Simulation summary

YTa2Rh3 in P4/mmm by PET-OMat-S (machine-learned potential) → formation energy -0.49 eV atom⁻¹
tetragonal Ag2CuPS4 in I-4 by optB88-vdW (remark: doubtful: it includes the strain energy of another functional's geometry) → formation energy -0.30 eV atom⁻¹
rhombohedral LaAuSi2 in R-3m by HSE06 (remark: doubtful: it includes the strain energy of another functional's geometry) → formation energy -0.54 eV atom⁻¹
rhombohedral Hf3ON in R3m by HSE06 (remark: doubtful: it includes the strain energy of another functional's geometry) → formation energy -1.70 eV atom⁻¹
LiAgCdSiSe3Te in P1 by PBEsol → formation energy -0.49 eV atom⁻¹
orthorhombic Ba2Sb2O7 in Imma by WC (remark: doubtful: it includes the strain energy of another functional's geometry) → formation energy -2.02 eV atom⁻¹
InAl4NAs4 in R3m by LDA → formation energy -0.40 eV atom⁻¹
Na2Ca2AsP in P-4m2 by r2SCAN+D3(BJ) → formation energy -1.04 eV atom⁻¹
trigonal Sn4ZrS5Se5 in P3m1 by r2SCAN (remark: doubtful: it includes the strain energy of another functional's geometry) → formation energy -0.70 eV atom⁻¹
tetragonal Sr2Ca in I4/mmm by LDA (remark: doubtful: it includes the strain energy of another functional's geometry) → formation energy 0.02 eV atom⁻¹
Sc2SiAl in Pmma by HSE06 (remark: doubtful: it includes the strain energy of another functional's geometry) → formation energy -0.52 eV atom⁻¹
monoclinic BaAs3 in C2/m by PBEsol → formation energy -0.64 eV atom⁻¹
rhombohedral CoIr3Sb4Te4 in R3 by SevenNet-0 (machine-learned potential) → formation energy -0.39 eV atom⁻¹
orthorhombic ordered ScZrSi0.5Ge1.5As2 in Fmm2 by r2SCAN → formation energy -0.73 eV atom⁻¹
rhombohedral ordered HgS0.25Te0.75 in R3m by HSE06 → formation energy -0.24 eV atom⁻¹
orthorhombic ordered K0.75Rb0.25I in Cmmm by r2SCAN → formation energy -1.83 eV atom⁻¹
tetragonal CsCd4P2As in P4/mmm by r2SCAN+D3(BJ) → formation energy -0.30 eV atom⁻¹
K2AcAlSe4 in P2/m by r2SCAN+SOC → formation energy -1.51 eV atom⁻¹
HfZrRe4 in F-43m by mBEEF → formation energy -0.38 eV atom⁻¹
rhombohedral bismuth indate in R3c by LDA (remark: doubtful: it includes the strain energy of another functional's geometry) → formation energy -1.71 eV atom⁻¹
tetragonal ordered Ca0.8Ba0.2Te in I4/mmm by r2SCAN → formation energy -1.91 eV atom⁻¹
orthorhombic ordered Ga1.5Al0.5AsN in Cmm2 by HSE06 (remark: doubtful: it includes the strain energy of another functional's geometry) → formation energy -0.31 eV atom⁻¹
Ba2NiAgN in P4/mmm by HSE06 → formation energy -0.29 eV atom⁻¹
orthorhombic barium hexafluorostannate in Cmme by r2SCAN+D3(BJ) → formation energy -3.33 eV atom⁻¹